Simulation summary

Compound	System	Theory	Remark	Result
amorphous oxide of Ga and Zn in the atomic ratio 1:5	Zn atom (bonded to 4 O; to 3 O without the defect; 2.52 Å from the defect) at interstitial H (charge -1; as a hydroxyl; nearest metals Zn at 2.3 Å, Zn at 2.4 Å, Ga at 2.5 Å, Zn at 2.5 Å and Zn at 2.6 Å)	HSE06 on r2SCAN geometries	such values missed their lab check; a learned potential made the glass; it may ionize in a larger cell; metals trap two of the electrons, and in HSE06 such forms are almost never as stable as charge +1; includes a lasting rearrangement of the glass; the sign means little, as η is near 1	C_Q(⁶⁷Zn) -29.4 MHz
In-Ga-Zn oxide (amorphous, 1:1:2 metal atomic ratio)	Zn atom (neighbours O at 1.93, 2.00 and 2.03 Å; H at 1.66 Å; nearest metal Zn at 2.57 Å; 1.66 Å from the defect) at interstitial H (charge -1; as H on metal; nearest metals Zn at 1.7 Å, Zn at 1.8 Å, Ga at 2.2 Å, Zn at 2.9 Å and Zn at 3.1 Å)	LAK on r2SCAN geometries	such values missed their lab check; a learned potential made the glass; usually not the lowest form at this charge; includes a lasting rearrangement of the glass	C_Q(⁶⁷Zn) -18.3 MHz; η (EFG) 0.57
amorphous In-Ga-Zn oxide (In:Ga:Zn = 3:1:2)	Zn atom (neighbours O at 2.00, 2.01 and 2.02 Å; H at 1.66 Å; nearest metal Ga at 3.06 Å; 1.66 Å from the defect) at an O vacancy holding one H (charge +1; as H on metal; the missing O was bonded to 3 In and 1 Zn; nearest metals Zn at 1.8 Å, In at 2.1 Å, In at 2.5 Å, In at 2.6 Å and Zn at 3.6 Å)	HSE06 on r2SCAN geometries	such values missed their lab check; a learned potential made the glass	C_Q(⁶⁷Zn) -7.4 MHz; η (EFG) 0.55
In-Ga-Zn oxide (amorphous, 3:1:1 metal atomic ratio)	Zn atom (bonded to 4 O at 1.92 to 2.10 Å), defect-free, quenched sample 1	DFT-r2SCAN	such values missed their lab check; a learned potential made the glass	C_Q(⁶⁷Zn) 29.3 MHz; η (EFG) 0.53